Simulation summary

| compound | case | functional | remark | gain of s electrons in the atom's sphere (relative to the same atom without the defect) |
|---|---|---|---|---|
| amorphous-phase InGaZnO₄ | In atom (with a share of the trapped electrons; neighbours O at 2.14, 2.17, 2.18 and 2.23 Å; nearest metal In at 2.70 Å; 1.75 Å from the defect) at an O vacancy (charge 0; the missing O was bonded to 2 In and 1 Zn; nearest metals In at 1.8 Å, In at 1.8 Å, Zn at 2.9 Å, Zn at 3.4 Å and Ga at 3.6 Å) | r2SCAN meta-GGA | a learned potential made the glass | 0.08 |
| amorphous In-Ga-Zn oxide (In:Ga:Zn = 1:3:2) | Ga atom (with a share of the trapped electrons; neighbours O at 1.89, 1.91, 2.04 and 2.10 Å; nearest metal Ga at 2.45 Å; 2.42 Å from the defect) at interstitial H (charge -1; as a hydroxyl; nearest metals Ga at 2.4 Å, Zn at 2.7 Å, Ga at 2.9 Å, In at 3.1 Å and In at 3.2 Å) | r2SCAN meta-GGA | a learned potential made the glass; metals trap two of the electrons, and in HSE06 such forms are almost never as stable as charge +1; includes a lasting rearrangement of the glass | 0.06 |
| amorphous In-Ga-Zn-O (In:Ga:Zn = 1:1:4) | In atom (with a share of the trapped electrons; neighbours O at 2.17, 2.20, 2.23, 2.27 and 2.57 Å; nearest metal Ga at 2.82 Å; 1.77 Å from the defect) at an O vacancy (charge 0; the missing O was bonded to 1 In, 1 Ga and 1 Zn; nearest metals Ga at 1.4 Å, In at 1.8 Å, Zn at 2.5 Å, In at 3.5 Å and In at 3.5 Å) | r2SCAN meta-GGA | a learned potential made the glass | 0.08 |
| amorphous indium gallium oxide with an atomic In:Ga ratio of 3:1 | In atom (with a share of the trapped electrons; neighbours O at 2.15, 2.18, 2.19 and 2.20 Å; nearest metal In at 2.97 Å; 2.79 Å from the defect) at interstitial H (charge -1; as a hydroxyl; nearest metals In at 2.5 Å, In at 2.7 Å, In at 2.7 Å, In at 2.7 Å and In at 2.8 Å) | r2SCAN meta-GGA | a learned potential made the glass; it may ionize in a larger cell; metals trap two of the electrons, and in HSE06 such forms are almost never as stable as charge +1 | 0.08 |
| amorphous In-Ga-Zn-O (In:Ga:Zn = 2:1:1) | Ga atom (with a share of the trapped electrons; neighbours O at 1.82, 1.85 and 1.89 Å; nearest metal In at 2.89 Å; 1.63 Å from the defect) at an O vacancy (charge 0; the missing O was bonded to 2 In and 1 Ga; nearest metals Ga at 1.6 Å, In at 1.7 Å, In at 2.2 Å, Zn at 3.8 Å and In at 3.9 Å) | r2SCAN meta-GGA | a learned potential made the glass | 0.05 |